gaseous Ti(NMe2)3(SMe)⁻, doublet, anion of: tris(dimethylamido)(methanethiolato)titanium / ωB97X-D3(BJ) / Hirshfeld charge on the Ti atom 0.38 e / least positive Hirshfeld charge on one dimethylamido ligand -0.34 e / most positive Hirshfeld charge on one dimethylamido ligand -0.32 e / Hirshfeld charge on the methanethiolato ligand -0.37 e / Hirshfeld spin population on the Ti atom 0.88 / Hirshfeld spin population on each dimethylamido ligand 0.02